Computed values

crystal & system & method & remark & shortest adsorbate-surface Si-Si bond length [Å] & nearest-neighbour Si_ads–Mo_surf distance [Å] \\
\hline
atomic Si adsorbed on Si-terminated tetragonal MoSi2(112) precovered with 7.3 Si per nm² & in-plane cell area 1.24 nm² & rev-vdW-DF2 & the surface itself rearranges; the layer rearranges into a lower form than its reference; the search may have missed a lower arrangement of the layer & 2.43 & 2.92 \\